Computed values

B3 ZnO, Ni on the Zn site / the study of a defect (r²SCAN, against HSE06's band edges) / defect formation energy E_f (E_F at midgap, most favorable chemical potentials): 0.51 eV
Ni12Fe3Ge (space group #229), (111) surface plane / r²SCAN / work function Φ: 5.0 eV
Cd7VSi8As4P12 (space group #1) / HSE / ρ: 4.15 g/cm³ / E_compound − E_competing phases: 37 meV atom⁻¹
Au2Sb3 (space group #166), (10-11) surface plane / r²SCAN / meta-GGA (r2SCAN) adsorption energy for *O: 0.679 eV / OOH adsorption energy (r2SCAN): 3.71 eV / r2SCAN adsorption energy of O relative to that of OOH: -3.03 eV
CuCdGaS3 (space group Cm) / the study of doping limits (r²SCAN, against HSE06's band edges) / n-type doping limit (E_CBM − E_F): 0.14 eV / E_F − E_V at the p-type doping limit: -0.07 eV / lesser of the p-type doping limit above E_V and the n-type doping limit below E_C: -0.07 eV
stannite InZn2CuS4 / r²SCAN / theoretical bandgap energy: 1.2 eV
Cu2GeTeS2 (space group #9) / r²SCANh / theoretical E_g^dir: 0.53 eV / theoretical E_gap with SO coupling: 0.51 eV / ρ: 5.21 g/cm³ / E_compound − E_competing phases: 56 meV atom⁻¹
SnPb3Te4 (space group #221) / r²SCAN+rVV10 / cell volume per atom: 34 Å3/atom